First-principles data

At the transition-state theory on r2SCAN+rVV10 level, an isolated Pt adatom at the B-type step (triangular microfacet) on Au(111) (remark: this method missed its lab check on barriers; the adatom is metastable, as it's lower once it enters or rearranges the surface) shows a k$_{edge}$ per path for hopping along the step foot (T = 25 °C) of 28 s⁻¹, a k$_{edge}$ per path for hopping along the step foot (T = 100 °C) of 4200 s⁻¹, a k$_{edge}$ per path for hopping along the step foot (T = 250 °C) of 1.3e+06 s⁻¹ and a k$_{edge}$ per path for hopping along the step foot (T = 400 °C) of 3.1e+07 s⁻¹.
According to transition-state theory on r2SCAN+rVV10, a single Pt adatom at a B step (with a triangular microfacet) of Os(0001) (remark: this method missed its lab check on barriers) has a k$_{edge}$ per path for hopping along the step foot (T = 25 °C) of 0.18 s⁻¹, a k$_{edge}$ per path for hopping along the step foot (T = 100 °C) of 63 s⁻¹, a k$_{edge}$ per path for hopping along the step foot (T = 250 °C) of 50000 s⁻¹ and a k$_{edge}$ per path for hopping along the step foot (T = 400 °C) of 2e+06 s⁻¹.
At the transition-state theory on RPBE with PBEsol's prefactor level, a single Au adatom at a close-packed step on the Ta(110) surface (remark: the same calculation in r2SCAN+rVV10 missed its lab check on barriers) shows a k$_{edge}$ per path for hopping along the step foot (T = 25 °C) of 2e+06 s⁻¹, a k$_{edge}$ per path for hopping along the step foot (T = 100 °C) of 3e+07 s⁻¹, a k$_{edge}$ per path for hopping along the step foot (T = 250 °C) of 6.6e+08 s⁻¹ and a k$_{edge}$ per path for hopping along the step foot (T = 400 °C) of 3.7e+09 s⁻¹.
At the transition-state theory on RPBE with r2SCAN+rVV10's prefactor level, a single adatom of Bi at a step of type A (square microfacet) on Cu(111) (remark: the same calculation in r2SCAN+rVV10 missed its lab check on barriers) shows a k$_{edge}$ per path for hopping along the step foot (T = 25 °C) of 1.3e+08 s⁻¹, a k$_{edge}$ per path for hopping along the step foot (T = 100 °C) of 8.8e+08 s⁻¹, a k$_{edge}$ per path for hopping along the step foot (T = 250 °C) of 7.6e+09 s⁻¹ and a k$_{edge}$ per path for hopping along the step foot (T = 400 °C) of 2.5e+10 s⁻¹.
At the transition-state theory on PBEsol level, a single Pd adatom at a B step (with a triangular microfacet) of Pd(111) (remark: the same calculation in r2SCAN+rVV10 missed its lab check on barriers; the program warned about an electronic state) shows a k$_{edge}$ per path for hopping along the step foot (T = 25 °C) of 5100 s⁻¹, a k$_{edge}$ per path for hopping along the step foot (T = 100 °C) of 270000 s⁻¹, a k$_{edge}$ per path for hopping along the step foot (T = 250 °C) of 2.6e+07 s⁻¹ and a k$_{edge}$ per path for hopping along the step foot (T = 400 °C) of 3.2e+08 s⁻¹.
At the transition-state theory on r2SCAN+rVV10 with PBEsol's prefactor level, Ti/Ti(0001), single adatom at a B-type step (remark: this method missed its lab check on barriers; functionals disagree on its spin; only a scale, as the barrier is under 3 kT) shows a k$_{edge}$ per path for hopping along the step foot (T = 400 °C) of 2.3e+11 s⁻¹.
At the transition-state theory on r2SCAN+rVV10 with PBEsol's prefactor level, an isolated Mg adatom at the B-type step (triangular microfacet) on Pt(111) (remark: this method missed its lab check on barriers; the slab's magnetism may be an artefact) shows a k$_{edge}$ per path for hopping along the step foot (T = 25 °C) of 2.8e+08 s⁻¹, a k$_{edge}$ per path for hopping along the step foot (T = 100 °C) of 1.7e+09 s⁻¹, a k$_{edge}$ per path for hopping along the step foot (T = 250 °C) of 1.4e+10 s⁻¹ and a k$_{edge}$ per path for hopping along the step foot (T = 400 °C) of 4.3e+10 s⁻¹.
According to transition-state theory on r2SCAN+rVV10 with PBEsol's prefactor, a single Co adatom at a close-packed step on the Rh(100) surface (remark: this method missed its lab check on barriers; the program warned about an electronic state; the slab's magnetism may be an artefact) has a k$_{edge}$ per path for hopping along the step foot (T = 25 °C) of 490 s⁻¹, a k$_{edge}$ per path for hopping along the step foot (T = 100 °C) of 54000 s⁻¹, a k$_{edge}$ per path for hopping along the step foot (T = 250 °C) of 1.2e+07 s⁻¹ and a k$_{edge}$ per path for hopping along the step foot (T = 400 °C) of 2.3e+08 s⁻¹.
According to transition-state theory on RPBE with r2SCAN+rVV10's prefactor, a single adatom of Ir at a step of type A (square microfacet) on Re(0001) (remark: the same calculation in r2SCAN+rVV10 missed its lab check on barriers) has a k$_{edge}$ per path for hopping along the step foot (T = 25 °C) of 2.2e-10 s⁻¹, a k$_{edge}$ per path for hopping along the step foot (T = 100 °C) of 6.5e-06 s⁻¹, a k$_{edge}$ per path for hopping along the step foot (T = 250 °C) of 0.81 s⁻¹ and a k$_{edge}$ per path for hopping along the step foot (T = 400 °C) of 540 s⁻¹.
At the transition-state theory on r2SCAN+rVV10 level, a single Pt adatom at a close-packed step on the Ir(100) surface (remark: this method missed its lab check on barriers) shows a k$_{edge}$ per path for hopping along the step foot (T = 25 °C) of 0.22 s⁻¹, a k$_{edge}$ per path for hopping along the step foot (T = 100 °C) of 100 s⁻¹, a k$_{edge}$ per path for hopping along the step foot (T = 250 °C) of 110000 s⁻¹ and a k$_{edge}$ per path for hopping along the step foot (T = 400 °C) of 5e+06 s⁻¹.
According to transition-state theory on r2SCAN+rVV10 with PBEsol's prefactor, an isolated Au adatom at the B-type step (triangular microfacet) on Hf(0001) (remark: this method missed its lab check on barriers; the slab's magnetism may be an artefact) has a k$_{edge}$ per path for hopping along the step foot (T = 25 °C) of 150000 s⁻¹, a k$_{edge}$ per path for hopping along the step foot (T = 100 °C) of 3.5e+06 s⁻¹, a k$_{edge}$ per path for hopping along the step foot (T = 250 °C) of 1.2e+08 s⁻¹ and a k$_{edge}$ per path for hopping along the step foot (T = 400 °C) of 8.8e+08 s⁻¹.
According to transition-state theory on r2SCAN+rVV10, Al/Al(111), single adatom at an A-type step with alternating Al and Zn edge atoms (remark: this method missed its lab check on barriers; the adatom is metastable, as it's lower once it enters or rearranges the surface; the added element's arrangement is assumed) has a k$_{edge}$ per path for hopping along the step foot (T = 25 °C) of 84000 s⁻¹, a k$_{edge}$ per path for hopping along the step foot (T = 100 °C) of 3.2e+06 s⁻¹, a k$_{edge}$ per path for hopping along the step foot (T = 250 °C) of 2e+08 s⁻¹ and a k$_{edge}$ per path for hopping along the step foot (T = 400 °C) of 2e+09 s⁻¹.
At the transition-state theory on PBEsol with r2SCAN+rVV10's prefactor level, Zn/Zn(0001), single adatom at a B-type step (remark: the same calculation in r2SCAN+rVV10 missed its lab check on barriers) shows a k$_{edge}$ per path for hopping along the step foot (T = 25 °C) of 4.9e+07 s⁻¹, a k$_{edge}$ per path for hopping along the step foot (T = 100 °C) of 4.3e+08 s⁻¹, a k$_{edge}$ per path for hopping along the step foot (T = 250 °C) of 5.2e+09 s⁻¹ and a k$_{edge}$ per path for hopping along the step foot (T = 400 °C) of 2.1e+10 s⁻¹.
At the transition-state theory on RPBE with r2SCAN+rVV10's prefactor level, a single adatom of Ni at a step of type A (square microfacet) on Ag(111) (remark: the same calculation in r2SCAN+rVV10 missed its lab check on barriers; functionals disagree on its spin) shows a k$_{edge}$ per path for hopping along the step foot (T = 25 °C) of 160000 s⁻¹, a k$_{edge}$ per path for hopping along the step foot (T = 100 °C) of 4.9e+06 s⁻¹, a k$_{edge}$ per path for hopping along the step foot (T = 250 °C) of 2.5e+08 s⁻¹ and a k$_{edge}$ per path for hopping along the step foot (T = 400 °C) of 2.2e+09 s⁻¹.
At the transition-state theory on r2SCAN+rVV10 with PBEsol's prefactor level, a single Ag adatom at an A step (with a square microfacet) of Ru(0001) (remark: this method missed its lab check on barriers; the program warned about an electronic state; the slab's magnetism may be an artefact) shows a k$_{edge}$ per path for hopping along the step foot (T = 25 °C) of 3.1e+07 s⁻¹, a k$_{edge}$ per path for hopping along the step foot (T = 100 °C) of 3.1e+08 s⁻¹, a k$_{edge}$ per path for hopping along the step foot (T = 250 °C) of 4.2e+09 s⁻¹ and a k$_{edge}$ per path for hopping along the step foot (T = 400 °C) of 1.8e+10 s⁻¹.
According to transition-state theory on r2SCAN+rVV10 with RPBE's prefactor, a single adatom of Pt at a step of type A (square microfacet) on Ni(111) (remark: this method missed its lab check on barriers) has a k$_{edge}$ per path for hopping along the step foot (T = 25 °C) of 62 s⁻¹, a k$_{edge}$ per path for hopping along the step foot (T = 100 °C) of 8400 s⁻¹, a k$_{edge}$ per path for hopping along the step foot (T = 250 °C) of 2.3e+06 s⁻¹ and a k$_{edge}$ per path for hopping along the step foot (T = 400 °C) of 5.1e+07 s⁻¹.